compound	case	theory	remark	result
Si(111) terminated with one H per outermost Si atom	etch step (*Si)GeBr3 + HF(g) → *SiH + GeBr3F(g) (HF breaking the last Ge-Si back bond), 1.15 nm² cell	rev-vdW-DF2//r²SCAN+rVV10	not checked against measurements	reactant adsorption energy before reaction (negative means binding) -0.24 eV; energy of reaction between the separated reactants and the separated products 0.38 eV; ΔE_rxn (separated reactants → adsorbed products, before desorption) 0.11 eV; ΔE_des of the gaseous product 0.27 eV
α-cristobalite SiO2(101) with 4.9 Q3 silanols (single Si-OH) per nm²	reaction O-H* + Sn(NMe2)4 → O-Sn(NMe2)3* + HNMe2 (first ligand exchange), 1.63 nm² cell	rev-vdW-DF2//r²SCAN+rVV10	not checked against measurements	reactant adsorption energy (negative if bound) -1.33 eV; E(separated products) − E(separated reactants) -1.38 eV; ΔE_rxn from the separated reactants to the adsorbed products, prior to desorption -1.90 eV; energy of desorption of the gaseous product 0.52 eV
clean AlN (11-20)	reaction Mg(C5H5)2(g) → MgC5H5* + C5H5* (dissociative adsorption; MgC5H5 goes to the N atom and C5H5 to the Al atom) at two top atoms that surface each other across a trough (bare Al and bare N), 1.07 nm² cell	HSE06-D3(BJ)//r²SCAN+rVV10	not checked against measurements; crowded by its periodic images	reactant adsorption energy (negative if bound) -2.33 eV
otherwise H-terminated Si(110)	reaction SiH2Cl2(g) → SiHCl2* + H* (dissociative adsorption; SiHCl2 goes to the Ge atom and H to the Si atom) at two bonded surface atoms (bare Si and bare Ge), 1.25 nm² cell	RPBE//r²SCAN+rVV10	not checked against measurements	reactant adsorption energy (negative if bound) 0.27 eV; reaction energy with the separated reactants as the zero of energy, to the product -1.19 eV
clean Ge(001)-2x1	reaction AsH2C(CH3)3(g) → AsHC(CH3)3* + H* (dissociative adsorption) at neighbouring atoms of two dimers in one row (bare Ge and bare Ge), 2.56 nm² cell	HSE06-D3(BJ)//r²SCAN+rVV10	not checked against measurements	reactant adsorption energy (negative if bound) -1.49 eV; reaction energy with the separated reactants as the zero of energy, to the product -1.72 eV
β-phase Si3N4(0001) with surface group densities of 6.0 nm⁻² (NH2) and 6.0 nm⁻² (NH)	reaction N-H* + Si(OEt)4 → N-Si(OEt)3* + EtOH (first ligand exchange), 1.50 nm² cell	r²SCAN+rVV10	not checked against measurements	reactant adsorption energy (negative if bound) -0.85 eV; E(separated products) − E(separated reactants) -0.12 eV; reaction energy at the most stable site found, from separated reactants to separated products -0.24 eV; ΔE_rxn from the separated reactants to the adsorbed products, prior to desorption -0.42 eV; energy of desorption of the gaseous product 0.30 eV